PBEsol run on AlGaSc2O6 (space group R3, #146) finished: softest optical mode frequency at q = 0 (negative if unstable) = 180.7 cm-1
MACE-MPA-0 (machine-learned potential) run on cubic HgCsCl3 finished: softest optical mode frequency at q = 0 (negative if unstable) = 37.18 cm-1
PET-MAD-S 1.6 (machine-learned potential) run on In4NPAs2 (space group R3m, #160) finished: softest optical mode frequency at q = 0 (negative if unstable) = 35.91 cm-1
PBEsol run on Al4ZnMgTe8 (space group F-43m, #216) finished: softest optical mode frequency at q = 0 (negative if unstable) = 53.09 cm-1, optical birefringence (extraordinary minus ordinary) = 0.000
PBEsol run on alpha-MoB2 (space group P6/mmm), +0.75% shear strain between [0001] and [11-20] (remark: doubtful: differences from other cells or methods may come from unequal k-meshes, smearings or other settings) finished: softest optical mode frequency at q = 0 (negative if unstable) = 295.1 cm-1
SevenNet-l3i5 (machine-learned potential) run on TlBiSe2 (space group R-3m), +2% biaxial strain in the (0001) plane finished: softest optical mode frequency at q = 0 (negative if unstable) = 37.49 cm-1
MACE-MPA-0+D3(BJ) (machine-learned potential) run on wurtzite aluminum antimonide (space group P63mc, #186) finished: softest optical mode frequency at q = 0 (negative if unstable) = 51.82 cm-1
PET-MAD-S 1.6 (machine-learned potential) run on Ga2S2Se (space group Imm2, #44), +1.2% biaxial strain in the (100) plane finished: softest optical mode frequency at q = 0 (negative if unstable) = 54.83 cm-1